Crystal; Space group; Functional; Atomic volume [Å^3/atom]
La-Pt-Cu compound LaPtCu; Pnma, No. 62; r2SCAN; 20.7
potassium lutetium tetrafluoride; I41/amd, No. 141; r2SCAN; 14.5